DFT results

| crystal | symmetry | case | functional | remark | line resistivity at 295 K (5 nm CD, aspect ratio 1) [micro-ohm cm] | line resistivity at 295 K (10 nm CD, aspect ratio 1) [micro-ohm cm] | line resistivity at 295 K (20 nm CD, aspect ratio 1) [micro-ohm cm] |
|---|---|---|---|---|---|---|---|
| C54 TiSi2 | Fddd | (111) top surface, current along [1-10], single crystal with fully diffuse surfaces, with a the shortest axis and c the longest | r²SCAN + a Boltzmann size-effect model | not checked against measurements; its bulk resistivity comes from a calculation that missed its lab check | 31.1 | 21.0 | 15.8 |